DFT results

Compound, Space group, System, Method, Remark, Result
Co4RhNiAl6, Imm2, -, HISS, -, magnetic moment 0.4 Bohr magnetons per atom
tetragonal AgCu₂Al intermetallic, P4mm, "(110) surface plane, 6.5 Å film", LDA, "doubtful: the k-mesh, or the interpolation on it, may be too coarse", workfunction 4.9 eV
rhombohedral Rb₄PbBr₆ (rubidium lead bromide), R-3c, "In atom occupying a Pb lattice site, 1 in 4", r²SCAN, -, net μ_spin per cell 1 μ_B; max. atomic spin moment ms 0.390 μ_B
monoclinic In₃AlGaP₂As₃, Pm, -, r²SCAN, -, heat of formation -0.4 eV per atom
D019 Ti₃Sn, -, "Ge atom occupying a Sn lattice site, 1 in 6", r²SCAN+SOC, -, density of states within about 0.4 eV of the Fermi energy 1.071 states/eV per atom
tetragonal ZnSnSb₂ (zinc tin antimonide), I-42d, "vanadium atom occupying a Sn lattice site, 1 in 8", r²SCAN, "doubtful: the moment doesn't fit the electron count, so bands are partly filled on this k-mesh", net μ_spin per cell 1.75 μ_B; max. atomic spin moment ms 2.169 μ_B
triclinic SrMg₁₁Ni intermetallic, P-1, "neutral missing Mg atom (next to 10 Mg), 26-atom cell", HSEsol, -, density of states within about 0.4 eV of the Fermi energy 0.441 states/eV per atom
AuGaS2, R-3m, "Br substituting for S, 25% Br", r²SCAN, -, a 3.682 Å; lattice parameter c 22.51 Å; mean distance between the dopant and its 4 nearest neighbours 2.791 Å; volume change per atom 9.250 %
tetragonal IrCuIn₄ intermetallic, P4/mmm, "neutral In-on-Cu antisite defect, 24-atom cell", PBEsol, -, density of states within about 0.4 eV of the Fermi energy 0.417 states/eV per atom
orthorhombic WTe₂, -, "nanosheet, 1 layer", rev-vdW-DF2, -, cleavage energy 0.4 J/m2
tetragonal SrMg₂SnSi (strontium magnesium tin silicide), I4mm, "Sb atom occupying a Sn lattice site, 1 in 5", HSE06, -, substitution energy E_sub -0.4 eV
tetragonal Au₂In intermetallic, I4/mcm, -, GAM, -, density of states within about 0.2 eV of the Fermi energy 0.275 states/eV per atom
tetragonal SrZr₂Pt₂ intermetallic, I4/mmm, "neutral interstitial Zr, 25-atom cell, from the pure elements", r²SCAN+D3(BJ)+SOC, doubtful: it includes the strain energy of another functional's geometry, formation enthalpy 2.4 eV
monoclinic SbSe₂, C2/m, "nanosheet, 2 layers", HSE12s, -, calculated lowest direct band-gap energy E_dir 1.946 eV
cubic Y₄O (yttrium oxide), Pm-3m, "F atom occupying an O lattice site, 1 in 8", HSE06, -, density of states within about 0.4 eV of the Fermi energy 1.037 states/eV per atom
tetragonal RuIr₂NiAl₄ intermetallic, P4mm, "(110) surface plane, 10.5 Å film", r²SCAN, -, average nearest-neighbor distance 2.507 Å; film thickness t from the outermost nuclear positions 8.613 Å; minimum nearest-neighbour distance 2.388 Å
monoclinic Al₂S₂Se, C2/m, "nanosheet, 2 layers", HSE06+D3, -, electron affinity (EA) 3.4 eV
tetragonal ScCoFeGe₂ (scandium cobalt iron germanide), I-4m2, -, HSE06, doubtful: it includes the strain energy of another functional's geometry, heat of formation -0.1 eV per atom
triclinic Pt₃Ag₂ intermetallic, P1, "Li atom occupying an Ag lattice site (site 3 of 4), 1 in 12", HSE06, -, density of states within about 0.4 eV of the Fermi energy 0.553 states/eV per atom
L12 Pt₃In, -, "Sb atom occupying an In lattice site, 1 in 8", PBEsol, -, density of states within about 0.4 eV of the Fermi energy 0.623 states/eV per atom
Zr8N3O2, C2/m, "(110) surface, 5.5 Å film", r²SCAN+D3(BJ)-ATM, -, density of states within about 0.2 eV of the Fermi energy 0.751 states/eV per atom
orthorhombic CaMg₂Cu₂ intermetallic, Cmc2₁, "(110) surface plane, 8.1 Å film", r²SCAN, -, average nearest-neighbor distance 2.598 Å; film thickness t from the outermost nuclear positions 8.061 Å; minimum nearest-neighbour distance 2.451 Å
trigonal Mg₃NiIn₃Ge₂ (magnesium nickel indium germanide), P31m, "neutral missing In atom, 27-atom cell", HSE06, -, density of states within about 0.4 eV of the Fermi energy 0.281 states/eV per atom
monoclinic HfSnS₄ (hafnium tin sulfide), C2/c, "nanosheet, 2 layers", HSE06+D3, -, calculated energy gap 1.9 eV
rhombohedral TaS₂H, R3m, "nanosheet, 2 layers", LDA, -, electron affinity (EA) 4.4 eV
tetragonal Mo₂CoNi intermetallic, I4/mmm, "neutral missing Ni atom, 32-atom cell, from the pure elements", PBEsol, -, formation enthalpy 2.4 eV
LiAgPb2Cl6, R3, "neutral Ag-on-Pb antisite (site 1 of 2), 40-atom cell", AM05, -, net μ_spin per cell 0.925 μ_B; max. atomic spin moment ms 0.114 μ_B
tetragonal RbLiTe (rubidium lithium telluride), P4/nmm, "neutral H interstitial, 48-atom cell, from the pure elements", r²SCAN, -, formation enthalpy 2.0 eV
tetragonal AgIn₄ intermetallic, I4/m, "(100) surface plane, 3.4 Å film", HSE06, -, workfunction 4.0 eV
Cd5HgS2Se4, P3, -, PBEsol, -, C13 39.70 GPa; C33 86.37 GPa; C44 13.22 GPa; polycrystalline Poisson's ratio ν (Hill average) 0.371
orthorhombic AuCu₄Mg₃Zn intermetallic, Fmm2, -, WC, -, density of states within about 0.4 eV of the Fermi energy 0.288 states/eV per atom
monoclinic BaCaZn intermetallic, C2/m, -, r²SCAN, -, minimum nearest-neighbour distance 2.556 Å